1. C8H7NSe2 (P21): HISS electron effective mass 5.84 mₑ
2. C2H6Hg (P2_1/c), 0.5 GPa: HSE06+D3 volume 11 Å³/atom
3. Zn3Cd3Se5Te (P3m1), -0.8% (0001) biaxial strain: GLLB-SC hole conductivity effective mass (directional harmonic mean) 0.295 mₑ
4. LuSI (R-3m): rev-vdW-DF2 volume 30 Å³/atom